Simulation summary

Task: estimate the r²SCAN+rVV10//rev-vdW-DF2 result for NH2* on Co/Si-terminated CoSi2(110) (1.21 nm² cell) (remark: not checked against measurements).
Answer: E_form per adsorbate (mean, 0.8 nm⁻², reference states NH3(g), H2(g)) -1.17 eV, E_form per adsorbate (mean, 3.3 nm⁻², reference states NH3(g), H2(g)) -1.14 eV, E_form per adsorbate (mean, 4.9 nm⁻², reference states NH3(g), H2(g)) -1.12 eV, E_form per adsorbate (mean, 6.6 nm⁻², reference states NH3(g), H2(g)) -0.97 eV, E_form per adsorbate (mean, 8.2 nm⁻², reference states NH3(g), H2(g)) -0.86 eV and E_form per adsorbate (mean, 9.9 nm⁻², reference states NH3(g), H2(g)) -0.73 eV

Q: What does PBE0-D3(BJ) give for gaseous Ni(dmae)2 (dmae: 2-dimethylaminoethoxo) (remark: a ground state's spin is unsure)?
A: The Ni-O bond length (central atom to ligand) is 1.837 Å, the Ni-N bond length (central atom to ligand) is 1.954 Å, the intrinsic atomic orbital partial charge on the central nickel is 0.96 e and the Bader partial charge on the Ni centre is 1.00 e.

Q: What does HSE06 on r²SCAN geometries give for a Ga atom (with a share of the trapped electrons; neighbours O at 1.92, 1.93 and 1.99 Å; nearest metal In at 2.96 Å; 1.58 Å from the defect) at an O vacancy (charge 0; the missing O was bonded to 2 In and 1 Ga; nearest metals Ga at 1.6 Å, In at 1.9 Å, In at 2.6 Å, In at 3.5 Å and In at 3.7 Å) in amorphous In-Ga-Zn-O (In:Ga:Zn = 3:1:1) (remark: such values missed their lab check; a learned potential made the glass; it may ionize in a larger cell)?
A: The gallium-71 quadrupolar coupling C_Q is 14.5 MHz and the quadrupolar asymmetry is 0.70.

Task: estimate the DD-PBE0 result for F on O's site in amorphous In-Ga oxide (In:Ga = 3:1) (at an O site originally bonded to In at 2.15 Å, In at 2.16 Å, In at 2.17 Å, In at 2.21 Å) (remark: a learned potential made the glass; not checked against measurements; one site in one model).
Answer: O-vacancy filling reaction energy vs. ½F2 (q_empty = 0, q_filled = +1, EF at CBM, favorable below zero) -4.33 eV and O-vacancy filling reaction energy vs. ½F2 (q_empty = +2, q_filled = +1, EF at CBM, favorable below zero) -4.93 eV

Q: What does PBE0-D3(BJ)//ωB97X-D3(BJ) give for the gas-phase dissociative ionization e⁻ + ZnEt2(AsH3) → ZnEt2⁺ + AsH3 + 2 e⁻ (remark: not checked against measurements)?
A: The thermochemical threshold Eth(0 K) is 8.04 eV.

Q: What does DFT-r2SCAN give for YAg in Pm-3m (r2SCAN structure)?
A: The average Fermi velocity is 6.61 ×10⁵ m/s.

Task: estimate the rev-vdW-DF2//r²SCAN+rVV10 result for ZrCl4 adsorbed on GaN(0001), with OH on three in four of the top Ga atoms and H2O on the rest (coverage 0.95 per nm², reacted: split into ZrCl3 (on O) and Cl (on Ga), 1 Zr-Cl bond opened) (remark: not checked against measurements; the slab has an unscreened polarization field; the surface is metastable, as it has a lower form; other products may be lower).
Answer: adsorption energy of the reacted state relative to the gas-phase molecule (negative if exothermic) -2.37 eV

Task: estimate the r²SCAN+rVV10 result for MoO2Cl2 on Si(100)-(2×1) bearing an OH–H pair on every dimer in the same-side (non-alternating) arrangement along the row (coverage 0.85 per nm², intact) (remark: not checked against measurements; at best metastable, as a reacted form is lower in r2SCAN+rVV10).
Answer: adsorption energy (negative if bound) -0.95 eV

Q: What does harmonic transition-state theory on rev-vdW-DF2 give for the reaction Rh(C2H4)(Cp)* → Rh(C2H4)* + (Cp)* on Al/Rh-terminated RhAl(110) (remark: this method missed its lab check on barriers)?
A: The log10 of the forward rate coefficient in s⁻¹ at 200 °C is 9.7, the log10 of the forward rate coefficient in s⁻¹ at 300 °C is 10.5, the log10 of the forward rate coefficient in s⁻¹ at 400 °C is 11.0 and the log10 of the reverse rate constant in s⁻¹ at 300 °C, per site at unit coverages is 9.9.

Q: What does harmonic transition-state theory on RPBE//rev-vdW-DF2 give for *AlH(CH3)2Cl → *AlH(CH3)2 + *Cl on RuAl(100) (Al-terminated)?
A: The log10 of the forward rate coefficient in s⁻¹ at 200 °C is 12.1, the log10 of the forward rate coefficient in s⁻¹ at 300 °C is 12.2, the log10 of the forward rate coefficient in s⁻¹ at 400 °C is 12.2 and the log10 of the reverse rate constant in s⁻¹ at 300 °C, per site at unit coverages is 10.0.

Task: estimate the TASK result for Al2O3/GaN(0001) interface with a nearby nitrogen vacancy (6.1 Å into the GaN from interface 2, the N face, (000-1), of GaN against Al2O3, at a site bonded to 4 Ga) (remark: one site in one model; not converged with the cell's size; the same calculation in HSE06 missed its lab check).
Answer: E(+3/+1) − EV, with EV of GaN 0.10 eV

Task: estimate the HSE06 ΔSCF on r²SCAN+rVV10 geometries result for a surface Si atom (bonded to 3 O, and to O of the adsorbate; 1.3 Å below the adsorbate-free surface's top heavy atom) beside reacted benzaldehyde (inserted into a surface Si-O bond) on am-SiO2 with a surface OH concentration of 4.1 per nm² (coverage 0.69 per nm²) (remark: its lab check passed, but had no case like this; one small patch, and a learned potential made the glass; the surface is metastable, as it has a lower form; other products may be lower).
Answer: Si 2p3/2 BE (vs. E_vac of the adsorbate-free surface, one-point calibration to experiment) 109.00 eV and ΔEB(Si 2p3/2) relative to the substrate line 0.08 eV

Task: estimate the B2GP-PLYP-D3(BJ)//ωB97X-D3(BJ) result for electron-attachment-induced NO loss from gas-phase Ir(CO)2(NO) giving Ir(CO)2⁻ (remark: not checked against measurements).
Answer: thermochemical threshold Eth(0 K) -0.09 eV

Task: estimate the DFT-HSE06 result for vacant O site near the boundary between non-crystalline HfO2 and non-crystalline InGaZnO4 (6.5 Å into the amorphous InGaZnO4 from interface 2, at a site bonded to 1 Ga + 1 In + 1 Zn) (remark: one site in one model; this method missed its lab check).
Answer: Fermi contact coupling of 69Ga at the atom carrying the most spin, charge state +1 2603.9 MHz

Task: estimate the r²SCAN on r²SCAN+rVV10 geometries result for an isolated slab of 6 cation layers cleaved from bulk α-Al2O3 (corundum, R-3c) along the (11-20) plane (indexed on a 4.8 × 4.8 × 13.0 Å cell, with 2 × (O replaced by NH) on each face per 36 Å² cell) (remark: not checked against measurements).
Answer: surface energy per unit area (mean of both faces, relative to the crystal and free NH3 and H2O at 0 K) 3.05 J/m2, energy relative to the bulk α (corundum, R-3c) phase and free NH3 and H2O at 0 K 564.4 meV per cation and energy per O-to-NH exchange on the clean film by reaction with NH3 and loss of H2O (products minus reactants) 0.846 eV

Task: estimate the rev-vdW-DF2 result for NH3* dissociation to NH2* + H* on Cl/Mo(110) with 8.9 Cl atoms/nm² (1.12 nm² cell) (remark: this method missed its lab check on clean surfaces' barriers; the barrier may be too high, as the path starts above the reactants' lowest state).
Answer: transition-state energy relative to the gas-phase reactant 0.85 eV and transition-state destabilization relative to the clean surface, both energies referenced to the gas (positive = less stable) 1.20 eV